First-principles data

- amorphous 1:3:2 indium-gallium-zinc oxide, O atom (bonded to 2 Ga and 1 Zn at 1.82 to 2.00 Å) (the higher in coupling of 2 such), defect-free, melt-quenched sample 7: r2SCAN with semicore states (remark: such values missed their lab check; a learned potential made the glass) ¹⁷O quadrupole coupling constant (C_Q) 5.67 MHz
- amorphous 4:2:3 indium-gallium-zinc oxide, O atom (bonded to 2 In and 2 Ga; 3.68 Å from the defect) at an O vacancy holding one H (charge -1; as H on metal; the missing O was bonded to 3 In and 1 Zn; nearest metals In at 1.9 Å, In at 2.2 Å, In at 2.2 Å, In at 2.4 Å and Zn at 2.9 Å): LAK on r2SCAN geometries (remark: such values missed their lab check; a learned potential made the glass; it may ionize in a larger cell; metals trap two of the electrons, and in HSE06 such forms are almost never as stable as charge +1) ¹⁷O quadrupole coupling constant (C_Q) 1.59 MHz
- amorphous In-Ga-Zn oxide (In:Ga:Zn = 2:1:1), O atom (bonded to 1 Ga and 2 Zn at 1.83 to 1.93 Å), defect-free, quenched sample 3: r2SCAN with semicore states (remark: such values missed their lab check; a learned potential made the glass) ¹⁷O quadrupole coupling constant (C_Q) 4.89 MHz
- am-InGaZnO4, O atom (bonded to 1 In, 2 Ga and 1 Zn at 1.83 to 2.31 Å), defect-free, melt-quenched sample 8: r2SCAN (remark: such values missed their lab check; a learned potential made the glass) ¹⁷O quadrupole coupling constant (C_Q) -1.97 MHz, electric field gradient asymmetry parameter 0.42
- amorphous 1:1:2 indium-gallium-zinc oxide, O atom (bonded to 2 In and 2 Zn; 3.03 Å from the defect) at interstitial H (charge +1; as a hydroxyl; nearest metals Ga at 2.4 Å, Zn at 2.5 Å, Zn at 2.6 Å, Zn at 2.8 Å and Ga at 2.9 Å): r2SCAN (remark: such values missed their lab check; a learned potential made the glass) ¹⁷O quadrupole coupling constant (C_Q) -2.42 MHz, electric field gradient asymmetry parameter 0.74
- amorphous 3:1:1 indium-gallium-zinc oxide, O atom (bonded to 1 In and 3 Zn at 1.92 to 2.15 Å), defect-free, melt-quenched sample 1: r2SCAN (remark: such values missed their lab check; a learned potential made the glass) ¹⁷O quadrupole coupling constant (C_Q) -3.46 MHz, electric field gradient asymmetry parameter 0.33
- amorphous In-Ga-Zn oxide (In:Ga:Zn = 1:3:6), O atom (bonded to 1 In and 2 Ga; to 1 In, 2 Ga and 1 Zn without the defect; 2.24 Å from the defect) at an O vacancy holding one H (charge -1; as H on metal; the missing O was bonded to 2 In, 1 Ga and 1 Zn; nearest metals In at 2.0 Å, Zn at 2.0 Å, Ga at 2.5 Å, In at 2.6 Å and Zn at 3.1 Å): LAK on r2SCAN geometries (remark: such values missed their lab check; a learned potential made the glass; the structure isn't a minimum in HSE06; metals trap two of the electrons, and in HSE06 such forms are almost never as stable as charge +1; includes a lasting rearrangement of the glass) ¹⁷O quadrupole coupling constant (C_Q) 4.18 MHz
- amorphous 2:1:3 indium-gallium-zinc oxide, O atom (bonded to 1 In, 1 Ga and 2 Zn; 3.04 Å from the defect) at an O vacancy (charge 0; the missing O was bonded to 1 In, 2 Ga and 1 Zn; nearest metals Ga at 1.5 Å, In at 1.9 Å, Zn at 2.0 Å, Ga at 2.4 Å and In at 3.2 Å): HSE06 on r2SCAN geometries (remark: such values missed their lab check; a learned potential made the glass) ¹⁷O quadrupole coupling constant (C_Q) -1.60 MHz
- amorphous 1:2:1 indium-gallium-zinc oxide, O atom (bonded to 3 Ga; 3.97 Å from the defect) at interstitial H (charge -1; as H on metal; nearest metals Zn at 1.5 Å, Ga at 2.1 Å, In at 3.3 Å, Zn at 3.4 Å and Ga at 3.5 Å): HSE06 on r2SCAN geometries (remark: such values missed their lab check; a learned potential made the glass; usually not the lowest form at this charge; includes a lasting rearrangement of the glass) ¹⁷O quadrupole coupling constant (C_Q) 5.95 MHz
- a-GaZnO (Ga:Zn = 1:2), O atom (of a hydroxyl; neighbours Ga at 1.88 Å (which has 4 O), Zn at 1.98 Å (4 O), Zn at 2.24 Å (5 O); H at 1.003 Å; 1.0 Å from the defect) at interstitial H (charge +1; as a hydroxyl; nearest metals Ga at 2.4 Å, Zn at 2.5 Å, Zn at 2.5 Å, Zn at 2.6 Å and Zn at 2.8 Å): LAK on r2SCAN geometries (remark: such values missed their lab check; a learned potential made the glass; includes a lasting rearrangement of the glass) ¹⁷O quadrupole coupling constant (C_Q) -4.82 MHz, electric field gradient asymmetry parameter 0.72
- a-GaZnO (Ga:Zn = 2:1), O atom (bonded to 2 Ga and 1 Zn at 1.81 to 2.03 Å), defect-free, melt-quenched sample 1: r2SCAN (remark: such values missed their lab check; a learned potential made the glass) ¹⁷O quadrupole coupling constant (C_Q) 4.16 MHz, electric field gradient asymmetry parameter 0.71
- amorphous Ga2O3, O atom (neighbours Ga at 1.87 Å (which has 4 O), Ga at 1.91 Å (4 O), Ga at 1.93 Å (5 O); 2.3 Å from the defect) at an O vacancy (charge +2; the missing O was bonded to 3 Ga; nearest metals Ga at 2.0 Å, Ga at 2.1 Å, Ga at 2.7 Å, Ga at 3.0 Å and Ga at 3.0 Å): HSE06 on r2SCAN geometries (remark: such values missed their lab check; a learned potential made the glass) ¹⁷O quadrupole coupling constant (C_Q) 6.78 MHz, electric field gradient asymmetry parameter 0.19
- amorphous 10:1:1 indium-gallium-zinc oxide, O atom (bonded to 3 In; 3.42 Å from the defect) at an O vacancy holding one H (charge +1; as H on metal; the missing O was bonded to 4 In; nearest metals In at 2.2 Å, In at 2.2 Å, In at 2.5 Å, In at 3.1 Å and Zn at 3.4 Å): HSE06 on r2SCAN geometries (remark: such values missed their lab check; a learned potential made the glass) ¹⁷O quadrupole coupling constant (C_Q) 6.52 MHz
- a-InZnO (In:Zn = 1:3), O atom (bonded to 1 In and 3 Zn; 3.02 Å from the defect) at an O vacancy holding one H (charge +1; as H on metal; the missing O was bonded to 2 In and 2 Zn; nearest metals In at 2.1 Å, Zn at 2.2 Å, In at 2.5 Å, Zn at 2.7 Å and Zn at 2.7 Å): HSE06 on r2SCAN geometries (remark: such values missed their lab check; a learned potential made the glass) ¹⁷O quadrupole coupling constant (C_Q) 1.13 MHz
- a-InGaO (In:Ga = 1:1), O atom (neighbours Ga at 1.87 Å (which has 4 O), In at 2.04 Å (4 O), In at 2.20 Å (4 O); 2.53 Å from the defect) at an O vacancy (charge 0; the missing O was bonded to 3 In; nearest metals In at 1.8 Å, In at 2.0 Å, In at 2.0 Å, Ga at 3.2 Å and In at 3.6 Å): LAK on r2SCAN geometries (remark: such values missed their lab check; a learned potential made the glass) ¹⁷O quadrupole coupling constant (C_Q) 5.35 MHz, electric field gradient asymmetry parameter 0.09
- amorphous 5:1:6 indium-gallium-zinc oxide, O atom (bonded to 2 In and 1 Zn; 2.70 Å from the defect) at interstitial H (charge +1; as a hydroxyl; nearest metals In at 2.6 Å, In at 2.6 Å, In at 2.7 Å, In at 2.8 Å and Zn at 3.5 Å): r2SCAN (remark: such values missed their lab check; a learned potential made the glass; includes a lasting rearrangement of the glass) ¹⁷O quadrupole coupling constant (C_Q) 5.03 MHz, electric field gradient asymmetry parameter 0.67
- amorphous 2:2:1 indium-gallium-zinc oxide, O atom (bonded to 3 Ga; 3.49 Å from the defect) at interstitial H (charge -1; as H on metal; nearest metals In at 1.8 Å, In at 2.0 Å, Ga at 2.8 Å, In at 3.1 Å and Zn at 3.2 Å): r2SCAN (remark: such values missed their lab check; a learned potential made the glass; usually not the lowest form at this charge) ¹⁷O quadrupole coupling constant (C_Q) 5.96 MHz, electric field gradient asymmetry parameter 0.67
- a-InGaO (In:Ga = 1:2), O atom (bonded to 1 In and 2 Ga; 2.54 Å from the defect) at an O vacancy holding one H (charge -1; as H on metal; the missing O was bonded to 1 In and 3 Ga; nearest metals In at 2.0 Å, Ga at 2.1 Å, Ga at 2.2 Å, Ga at 2.4 Å and Ga at 3.2 Å): r2SCAN (remark: such values missed their lab check; a learned potential made the glass; metals trap two of the electrons, and in HSE06 such forms are almost never as stable as charge +1) ¹⁷O quadrupole coupling constant (C_Q) 5.36 MHz, electric field gradient asymmetry parameter 0.25
- a-InGaO (In:Ga = 2:1), O atom (bonded to 3 In; 3.55 Å from the defect) at an O vacancy holding one H (charge -1; as H on metal; the missing O was bonded to 3 In and 1 Ga; nearest metals In at 1.7 Å, Ga at 2.2 Å, In at 2.2 Å, Ga at 2.5 Å and Ga at 3.5 Å): HSE06 on r2SCAN geometries (remark: such values missed their lab check; a learned potential made the glass; metals trap two of the electrons, and in HSE06 such forms are almost never as stable as charge +1; the sign means little, as η is near 1) ¹⁷O quadrupole coupling constant (C_Q) 3.49 MHz
- am-In2O3, O atom (bonded to 4 In; 2.21 Å from the defect) at interstitial H (charge -1; as a hydroxyl; nearest metals In at 2.6 Å, In at 2.7 Å, In at 2.7 Å, In at 2.8 Å and In at 2.9 Å): r2SCAN (remark: such values missed their lab check; a learned potential made the glass; it may ionize in a larger cell; metals trap two of the electrons, and in HSE06 such forms are almost never as stable as charge +1) ¹⁷O quadrupole coupling constant (C_Q) 1.31 MHz, electric field gradient asymmetry parameter 0.77
- amorphous 2:1:2 indium-gallium-zinc oxide, O atom (bonded to 3 In and 1 Ga; 2.82 Å from the defect) at interstitial H (charge -1; as H on metal; nearest metals Zn at 1.8 Å, In at 1.8 Å, Zn at 3.0 Å, Ga at 3.0 Å and In at 3.0 Å): r2SCAN (remark: such values missed their lab check; a learned potential made the glass; usually not the lowest form at this charge; includes a lasting rearrangement of the glass) ¹⁷O quadrupole coupling constant (C_Q) -2.63 MHz, electric field gradient asymmetry parameter 0.61
- amorphous 3:2:1 indium-gallium-zinc oxide, O atom (bonded to 2 In and 1 Ga; 3.32 Å from the defect) at an O vacancy holding one H (charge -1; as H on metal; the missing O was bonded to 3 In and 1 Ga; nearest metals Ga at 2.0 Å, In at 2.3 Å, In at 2.3 Å, In at 2.8 Å and Zn at 3.5 Å): HSE06 on r2SCAN geometries (remark: such values missed their lab check; a learned potential made the glass; it may ionize in a larger cell; metals trap two of the electrons, and in HSE06 such forms are almost never as stable as charge +1; includes a lasting rearrangement of the glass) ¹⁷O quadrupole coupling constant (C_Q) 6.05 MHz
- a-InGaO (In:Ga = 3:1), O atom (bonded to 3 In; to 4 In without the defect; 2.85 Å from the defect) at an O vacancy (charge +2; the missing O was bonded to 4 In; nearest metals In at 2.4 Å, In at 2.5 Å, In at 2.6 Å, In at 3.1 Å and In at 3.2 Å): r2SCAN (remark: such values missed their lab check; a learned potential made the glass; includes a lasting rearrangement of the glass) ¹⁷O quadrupole coupling constant (C_Q) 5.48 MHz, electric field gradient asymmetry parameter 0.17
- amorphous 1:1:4 indium-gallium-zinc oxide, O atom (bonded to 2 Ga and 2 Zn; 3.19 Å from the defect) at an O vacancy (charge 0; the missing O was bonded to 1 In, 1 Ga and 2 Zn; nearest metals Ga at 1.6 Å, Zn at 1.7 Å, In at 2.4 Å, Zn at 2.6 Å and Zn at 3.3 Å): r2SCAN (remark: such values missed their lab check; a learned potential made the glass) ¹⁷O quadrupole coupling constant (C_Q) -2.06 MHz, electric field gradient asymmetry parameter 0.78
- amorphous In-Zn oxide (In:Zn = 5:1), O atom (bonded to 3 In; 3.50 Å from the defect) at an O vacancy (charge 0; the missing O was bonded to 4 In; nearest metals In at 1.8 Å, In at 2.0 Å, In at 2.8 Å, In at 2.8 Å and In at 3.7 Å): HSE06 on r2SCAN geometries (remark: such values missed their lab check; a learned potential made the glass; the structure isn't a minimum in HSE06; it may ionize in a larger cell; includes a lasting rearrangement of the glass) ¹⁷O quadrupole coupling constant (C_Q) 3.86 MHz
- a-InZnO (In:Zn = 1:5), O atom (bonded to 4 Zn; 2.45 Å from the defect) at an O vacancy holding two H (charge 0; as two H on metals; the missing O was bonded to 1 In and 3 Zn; nearest metals Zn at 2.0 Å, Zn at 2.1 Å, In at 2.4 Å, Zn at 2.6 Å and Zn at 2.6 Å): HSE06 on r2SCAN geometries (remark: such values missed their lab check; a learned potential made the glass) ¹⁷O quadrupole coupling constant (C_Q) 2.29 MHz
- a-InZnO (In:Zn = 1:1), O atom (bonded to 2 In and 2 Zn at 1.93 to 2.23 Å), defect-free, melt-quenched sample 1: r2SCAN with semicore states (remark: such values missed their lab check; a learned potential made the glass) ¹⁷O quadrupole coupling constant (C_Q) -1.15 MHz
- amorphous In-Zn oxide (In:Zn = 2:1), O atom (bonded to 1 In and 3 Zn at 1.93 to 2.07 Å), defect-free, quenched sample 2: r2SCAN with semicore states (remark: such values missed their lab check; a learned potential made the glass) ¹⁷O quadrupole coupling constant (C_Q) 2.61 MHz